monoclinic Sc3GeS2 (space group C2/m)
functional: r2SCAN meta-GGA
volume per atom: 18.9 A^3/atom

Ba3NiO4 (space group R-3)
functional: r²SCAN+U
largest local moment: 1.47 μ_B
magnetic polarization J: 0.00 T
energy of the lowest non-ferromagnetic order relative to the ferromagnetic state: -1 meV per magnetic atom